Computed values

formula; system; functional; remark; result
hydrogen–oxygen-vacancy complex in the vicinity of the Si(001)–HfO2 interface; 0.3 Å into the amorphous HfO2 from interface 1, the upper (001) face of Si against HfO2; DFT-r2SCAN; "one site in one model; the passivant doesn't stay bonded at the defect; this method missed its lab check"; "O-H bond length, charge state +3 0.971 angstrom; harmonic ν(O-H) at charge state +3 3646 cm-1; anharmonic oxygen-hydrogen stretching wavenumber, charge +3 3435 cm-1; O-D stretch frequency in the harmonic approximation, charge state +3 2654 cm-1; anharmonic O–D stretching-mode wavenumber (q = +3) 2543 cm-1"
H-decorated O vacancy near the interface of amorphous Al2O3 on amorphous In3GaZn2O8; 0.4 Å into the a-Al2O3 from interface 1; DFT-r2SCAN; "one site in one model; the passivant doesn't stay bonded at the defect; its depth differs with its charge; this method missed its lab check"; "O-H bond length, charge state +3 0.974 angstrom; harmonic ν(O-H) at charge state +3 3602 cm-1; anharmonic oxygen-hydrogen stretching wavenumber, charge +3 3415 cm-1; O-D stretch frequency in the harmonic approximation, charge state +3 2622 cm-1; anharmonic O–D stretching-mode wavenumber (q = +3) 2523 cm-1"
O vacancy decorated with 2 H atoms close to the a-Al2O3/bixbyite-In2O3(001) interface; 0.1 Å into the a-Al2O3 from interface 1; DFT-r2SCAN; "one site in one model; the passivant doesn't stay bonded at the defect; the defect moves or rebonds away from this site; this method missed its lab check"; "O-H bond length, charge state +4 1.003 angstrom; harmonic ν(O-H) at charge state +4 2990 cm-1; anharmonic oxygen-hydrogen stretching wavenumber, charge +4 2567 cm-1; O-D stretch frequency in the harmonic approximation, charge state +4 2177 cm-1; anharmonic O–D stretching-mode wavenumber (q = +4) 1961 cm-1"
aluminum substituting for indium together with added hydrogen near the amorphous HfO2/amorphous In3GaZn2O8 interface; 1.5 Å into the a-In3GaZn2O8 from interface 1; DFT-r2SCAN; "one site in one model; the passivant doesn't stay bonded at the defect; its depth differs with its charge; this method missed its lab check"; "O-H bond length, charge state +1 1.006 angstrom; harmonic ν(O-H) at charge state +1 2912 cm-1; anharmonic oxygen-hydrogen stretching wavenumber, charge +1 2444 cm-1; O-D stretch frequency in the harmonic approximation, charge state +1 2120 cm-1; anharmonic O–D stretching-mode wavenumber (q = +1) 1882 cm-1"
tungsten substituting for gallium together with added hydrogen near the amorphous Al2O3/amorphous InGaZnO4 interface; 6.7 Å into the a-InGaZnO4 from interface 1; DFT-r2SCAN; "one site in one model; this method missed its lab check"; "O-H bond length, charge state +4 0.972 angstrom; harmonic ν(O-H) at charge state +4 3652 cm-1; anharmonic oxygen-hydrogen stretching wavenumber, charge +4 3470 cm-1; O-D stretch frequency in the harmonic approximation, charge state +4 2659 cm-1; anharmonic O–D stretching-mode wavenumber (q = +4) 2562 cm-1"
aluminum substituting for gallium together with added hydrogen near the amorphous SiO2/amorphous InGaZnO4 interface; 6.4 Å into the a-InGaZnO4 from interface 1; DFT-r2SCAN; "one site in one model; this method missed its lab check"; "O-H bond length, charge state +1 1.030 angstrom; harmonic ν(O-H) at charge state +1 2450 cm-1; O-D stretch frequency in the harmonic approximation, charge state +1 1783 cm-1"
an O vacancy with added 2 H near the interface of amorphous HfO2 on amorphous InGaZn4O7; 1.8 Å into the amorphous InGaZn4O7 from interface 1; DFT-r2SCAN; "one site in one model; the passivant doesn't stay bonded at the defect; this method missed its lab check"; "O-H bond length, charge state +4 1.010 angstrom; harmonic ν(O-H) at charge state +4 2830 cm-1; anharmonic oxygen-hydrogen stretching wavenumber, charge +4 2312 cm-1; O-D stretch frequency in the harmonic approximation, charge state +4 2060 cm-1; anharmonic O–D stretching-mode wavenumber (q = +4) 1799 cm-1"
Si dangling bond (backed by two N and one O) with added OH near the interface of Si4O5N2 on Si(001); 1.9 Å into the a-Si4O5N2 from interface 1; DFT-r2SCAN; "one site in one model; this method missed its lab check"; "O-H bond length, charge state 0 0.960 angstrom; harmonic ν(O-H) at charge state 0 3846 cm-1; anharmonic oxygen-hydrogen stretching wavenumber, charge 0 3680 cm-1; O-D stretch frequency in the harmonic approximation, charge state 0 2800 cm-1; anharmonic O–D stretching-mode wavenumber (q = 0) 2711 cm-1"
gaseous Hdmamp⁺; doublet, cation of: 1-dimethylamino-2-methyl-2-propanol; ωB97X-D3(BJ); -; R_O–H 0.966 angstrom
H-decorated O vacancy near the interface of amorphous Al2O3 on amorphous InGa3Zn2O8; 0.8 Å into the a-InGa3Zn2O8 from interface 2; DFT-r2SCAN; "one site in one model; the passivant doesn't stay bonded at the defect; this method missed its lab check"; "O-H bond length, charge state +3 0.985 angstrom; harmonic ν(O-H) at charge state +3 3368 cm-1; anharmonic oxygen-hydrogen stretching wavenumber, charge +3 3103 cm-1; O-D stretch frequency in the harmonic approximation, charge state +3 2452 cm-1; anharmonic O–D stretching-mode wavenumber (q = +3) 2313 cm-1"
titanium substituting for indium together with added hydrogen near the amorphous HfO2/amorphous In2O3 interface; 3.0 Å into the a-In2O3 from interface 1; DFT-r2SCAN; "one site in one model; this method missed its lab check"; "O-H bond length, charge state +4 0.975 angstrom; harmonic ν(O-H) at charge state +4 3586 cm-1; anharmonic oxygen-hydrogen stretching wavenumber, charge +4 3381 cm-1; O-D stretch frequency in the harmonic approximation, charge state +4 2611 cm-1; anharmonic O–D stretching-mode wavenumber (q = +4) 2502 cm-1"
Si dangling bond (backed by three O) with added OH near the interface of SiO2 on Si(110); 4.3 Å into the a-SiO2 from interface 2; DFT-r2SCAN; "one site in one model; this method missed its lab check"; "O-H bond length, charge state 0 0.968 angstrom; harmonic ν(O-H) at charge state 0 3627 cm-1; anharmonic oxygen-hydrogen stretching wavenumber, charge 0 3384 cm-1; O-D stretch frequency in the harmonic approximation, charge state 0 2640 cm-1; anharmonic O–D stretching-mode wavenumber (q = 0) 2512 cm-1"